[v2-sregTM] Nb4S3Se5 [P3m1], +2.4% uniaxial strain along [1-100], other dimensions held: calculated band gap = 0.00 eV